DFT results

Task: estimate the optB88-vdW on rev-vdW-DF2 geometries result for an ordered monolayer of the thiol C10H5F17S (R-SH → RS* + ½ H2, R = 1H,1H,2H,2H-perfluorodecyl) on bare CoSi2(111), ending in a Si-Co-Si trilayer (areal density 3.28 nm⁻², 2-molecule supercell) (remark: not checked against measurements).
Answer: monolayer formation energy per molecule from the uncoated substrate and the vapor (negative values favorable) -2.37 eV